With DFT-r2SCAN, we obtain for orthorhombic K3SbS4 a formation energy of -1.07 eV per atom. With DFT-PBEsol, we obtain for Cs2GeBr2F4 (I4/mmm) a formation energy of -2.21 eV per atom.